First-principles data

MnCu3Se2S2 [#35]
functional: HSE
theoretical bandgap: 0.6 eV

Bi3Mg2Ba2 [#12]
functional: HSE
theoretical bandgap: 0.5 eV

LiMg2AlS4 [Pmn21]
functional: HSE
theoretical bandgap: 5.0 eV

Ga2Ba6O [#14]
functional: HSE
theoretical bandgap: 0.0 eV

Tl2Hg(SeO3)2 [R-3m]
functional: HSE
theoretical bandgap: 3.3 eV

InPdSb [#216]
functional: HSE
theoretical bandgap: 0.0 eV

Al2MgBr8 [#15]
functional: HSE
theoretical bandgap: 5.2 eV

PbGaPuO5 [C2/c]
functional: r2SCAN+U
theoretical bandgap: 1.4 eV

Ti4La5O15 [#14]
functional: HSE
theoretical bandgap: 0.5 eV

VSmO4 [#88]
functional: HSE
remark: 4f levels left out
theoretical bandgap: 4.5 eV

Sr4Ir2Ga3 [C2/m]
functional: r²SCAN
theoretical bandgap: 0.0 eV

Ca3LaIr2 [C2/m]
functional: r²SCAN
theoretical bandgap: 0.0 eV

Zr2TiSe6 [C2/m]
functional: HSE
theoretical bandgap: 0.6 eV

RbPO3 [#14]
functional: HSE
theoretical bandgap: 6.8 eV

PbBaNa2Cl6 [#146]
functional: HSE
theoretical bandgap: 5.2 eV

CaUO4 [R-3m]
functional: HSE
theoretical bandgap: 3.8 eV